DFT results

Q: What does MS-B86bl give for a slab model of the (100) surface of Zr4PtCu (film thickness ~10 Å)?
A: The workfunction is 3.1 eV.

Q: What does r2SCAN+rVV10 give for a (110)-oriented surface of TiRhCoZn (F-43m) (t_film = 6.2 Å)?
A: The workfunction is 4.6 eV.

Task: estimate the HISS result for the (001) surface of Ti3Zn2O (P4132) (10.1 Å film).
Answer: workfunction 3.7 eV

Q: What does r²SCAN give for the (11-20) surface of CoPdNi5 (R3m) (3.8 Å film)?
A: The workfunction is 4.4 eV.

Task: estimate the r²SCAN result for the (010) surface of PdAgS4 (P2/c) (11.6 Å film).
Answer: workfunction 5.3 eV

Task: estimate the r²SCAN result for a (001)-oriented surface of NbRh (Pmma) (t_film = 9.6 Å) (remark: doubtful).
Answer: workfunction 4.1 eV

Q: What does GGA-PBEsol give for a (110)-oriented surface of Hf2MoPd (P4/mmm) (t_film = 4.7 Å)?
A: The workfunction is 4.2 eV.

Task: estimate the r²SCAN result for a neutral Se vacancy (next to 2 Hf and 1 Zr) in a sheet of Hf2ZrSe6 (27-atom cell).
Answer: workfunction 4.8 eV

Q: What does HSE give for a slab model of the (110) surface of HfTiMnRh (≈9 Å thick, Mn → Cu substitution at the outermost Mn sites)?
A: The workfunction is 4.1 eV.

Task: estimate the r2SCAN+rVV10 result for the (110) surface of RhPdZnGa (P4mm) (8.6 Å film).
Answer: workfunction 4.9 eV

Task: estimate the r²SCAN result for a (100)-oriented surface of FeNi5Ga2 (I4/mmm) (t_film = 9.2 Å).
Answer: workfunction 4.7 eV

Task: estimate the GGA-PBEsol result for a (110)-oriented surface of IrCo2Al (P4/mmm) (t_film = 9.2 Å).
Answer: workfunction 5.0 eV

Q: What does r²SCAN give for a (100) film of CaFe2SiP (about 8 Å thick, with Sr for the outermost Ca) (remark: doubtful)?
A: The workfunction is 3.4 eV.

Task: estimate the r²SCAN result for the (110) surface of Fe3Co2Ni3 (P4mm) (8.6 Å film).
Answer: workfunction 4.5 eV

Q: What does HSEsol give for a (110)-oriented surface of Ti2MoCu (Fm-3m) (t_film = 8.7 Å)?
A: The workfunction is 4.5 eV.

Q: What does GGA-PBEsol give for a (110)-oriented surface of TaCo5Al4 (P4/mmm) (t_film = 7.9 Å)?
A: The workfunction is 4.7 eV.

Task: estimate the HSE03 result for a (010)-oriented surface of RhPtGe2 (Pmn2_1) (t_film = 11.1 Å).
Answer: workfunction 4.7 eV

Q: What does HSE give for a (11-20)-oriented surface of HfTiN2 (R-3m) (t_film = 9.3 Å)?
A: The workfunction is 2.6 eV.

Task: estimate the r²SCAN result for a (110)-oriented surface of Y2Cu2Ga (Cmmm) (t_film = 3.9 Å).
Answer: workfunction 3.0 eV

Task: estimate the GGA-PBEsol result for the (001) surface of TmSb (Fm-3m) (12.2 Å film).
Answer: workfunction 4.5 eV

Task: estimate the GGA-PBEsol result for the (100) surface of PuPt2Si2 (P4/nmm) (6.3 Å film) (remark: not the ground state).
Answer: workfunction 4.2 eV

Q: What does r²SCAN give for a (10-10)-oriented surface of Y6FeSn2 (P-62m) (t_film = 20.9 Å) (remark: doubtful)?
A: The workfunction is 3.2 eV.

Q: What does SOGGA give for a slab model of the (010) surface of Sr3Al2Ge2 (≈7 Å thick, Al → Sn substitution at the outermost Al sites)?
A: The workfunction is 3.3 eV.

Q: What does GGA-PBEsol give for a slab model of the (101) surface of VCr4Al (≈8 Å thick, Cr → Mn substitution at the outermost Cr sites) (remark: doubtful)?
A: The workfunction is 4.2 eV.

Task: estimate the GGA-PBEsol result for a (110)-oriented surface of Fe4Rh5Zn (P4/mmm) (t_film = 8.4 Å).
Answer: workfunction 4.9 eV

Task: estimate the r²SCAN result for the (100) surface of Ti2Pt (I4/mmm) (9.4 Å film).
Answer: workfunction 3.7 eV

Task: estimate the r2SCAN+rVV10 result for a (110)-oriented surface of Sc3CoIn2 (P4/mmm) (t_film = 9.0 Å).
Answer: workfunction 3.9 eV

Q: What does HSE give for a (100)-oriented surface of TaWMo2 (Immm) (t_film = 11.1 Å)?
A: The workfunction is 4.1 eV.

Task: estimate the HSE result for the (001) surface of TaVSi (Pnma) (7.8 Å film).
Answer: workfunction 4.4 eV

Q: What does r²SCAN give for a (110)-oriented surface of Hf2RhAu3 (P4mm) (t_film = 7.4 Å)?
A: The workfunction is 4.5 eV.

Q: What does GGA-PBEsol give for a (110)-oriented surface of Zr4Co (Ibam) (t_film = 10.9 Å)?
A: The workfunction is 3.2 eV.

Task: estimate the optB88-vdW result for a (001) film of ZrTi3Nb3 (about 15 Å thick (on the ordered crystal's own axes), with Hf for the outermost Zr).
Answer: workfunction 3.6 eV